DFT results

crystal, space group, theory, bulk modulus [GPa]
La3Ga4Al4, Immm, r2SCAN, 74
TiTa4Mo5, P4/mmm, r2SCAN, 227
Ta2C (tantalum hemicarbide), Pbcn, r2SCAN, 282
Mg12AgIn3, P4/mmm, r2SCAN, 46